Calculated properties

compound	symmetry	system	functional	remark	Q at fixed vacancy concentration [eV]
nickel monoaluminide	Pm3̄m	vacancy-assisted niobium migration, on Al's site, paired with a vacancy of Al	RPBE on r2SCAN geometries	the same calculation in r2SCAN missed its lab check; an upper bound	1.49
Al₃Ni₂	P3̄m1	vacancy-assisted osmium migration, on Al's site, paired with a vacancy of Al	r²SCAN	this method missed its lab check	1.19
Al₃Ru₂	I4/mmm	vacancy-assisted sodium migration, on Al's site, paired with a vacancy of Al	optB86b-vdW on r2SCAN geometries	the same calculation in r2SCAN missed its lab check; an upper bound	0.92
rhodium aluminide	Pm3̄m	vacancy-assisted sodium migration, on Rh's site, paired with a vacancy of Rh	RPBE on r2SCAN geometries	the same calculation in r2SCAN missed its lab check; an upper bound	3.01
AlSc	Pm3̄m	vacancy-assisted cobalt migration, on Sc's site, paired with a vacancy of Sc	optB86b-vdW on r2SCAN geometries	the same calculation in r2SCAN missed its lab check; the whole cell distorts, so it may depend on the cell's size; may not be converged with the cell's size	1.25
AlMo₃	Pm3̄n	vacancy-assisted zirconium migration, on Mo's site, paired with a vacancy of Mo	r²SCAN	this method missed its lab check; an upper bound	3.34
trimolybdenum silicide	Pm3̄n	vacancy-assisted tantalum migration, on Mo's site, paired with a vacancy of Mo	PBEsol on r2SCAN geometries	the same calculation in r2SCAN missed its lab check; an upper bound	3.24
Ti3SiC2	P63/mmc	Pt migration by the vacancy mechanism, on Si's site, paired with a vacancy of Si	RPBE on r2SCAN geometries	the same calculation in r2SCAN missed its lab check	0.63
zirconium carbide	Fm3̄m	vacancy-assisted manganese migration, on C's site, paired with a vacancy of C	optB86b-vdW on r2SCAN geometries	the same calculation in r2SCAN missed its lab check; a lower path may be missing	1.75
RuTi	Pm-3m	Li migration by the vacancy mechanism, on Ru's site, paired with a vacancy of Ru	r²SCAN	this method missed its lab check; an upper bound	4.19
molybdenum phosphide	P6̄m2	vacancy-assisted scandium migration, on Mo's site, paired with a vacancy of Mo	PBEsol on r2SCAN geometries	the same calculation in r2SCAN missed its lab check; a structure wasn't relaxed in its final electronic state	4.05
titanium monosilicide	Pnma	vacancy-assisted cobalt migration, on Ti's site, paired with a vacancy of Ti, axes b < c < a	RPBE on r2SCAN geometries	the same calculation in r2SCAN missed its lab check	2.63
niobium monocarbide	Fm3̄m	vacancy-assisted silver migration, on C's site, paired with a vacancy of C	optB86b-vdW on r2SCAN geometries	the same calculation in r2SCAN missed its lab check	3.09
AlIr	Pm3̄m	vacancy-assisted antimony migration, on Ir's site, paired with a vacancy of Ir	PBEsol on r2SCAN geometries	the same calculation in r2SCAN missed its lab check; may not be converged with the cell's size; an upper bound	3.83
vanadium nitride	P6̄m2	vacancy-assisted silver migration, on N's site, paired with a vacancy of N	RPBE on r2SCAN geometries	the same calculation in r2SCAN missed its lab check; an upper bound	2.11
WC	P-6m2	In migration by the vacancy mechanism, on W's site, paired with a vacancy of W	r²SCAN	this method missed its lab check	3.28